Computed values

Formula & Method & net magnetic moment μ [μB/atom] \\
\hline
wurtzite boron monophosphide & HSE & 0.00 \\